Calculated properties

compound & method & remark & E$_{ads}$ (vs. isolated atom, negative = bound) [eV] \\
\hline
a single Cu adatom on Cu(111) with Ti in a quarter of its top layer & RPBE & the same calculation in r2SCAN+rVV10 missed its lab check on metal adatoms; the added element's arrangement is assumed & -2.472 \\
a single Cu adatom on one layer of pseudomorphic Au on Ru(0001) & r²SCAN+rVV10 & this method missed its lab check on metal adatoms; the added element's arrangement is assumed & -2.843 \\
one Cu atom adsorbed on two Ag monolayers grown pseudomorphically on Mo(110) & GGA-PBEsol & the same calculation in r2SCAN+rVV10 missed its lab check on metal adatoms; the added element's arrangement is assumed & -3.031 \\